crystal & symmetry & method & remark & top zone-centre optical mode [cm^-1] \\
\hline
Ta$_2$Ni$_3$ & P4/nmm & EAM (force field) & doubtful: it relaxed to a cell whose proportions differ from the given one's by over 8%; without LO-TO splitting & 251 \\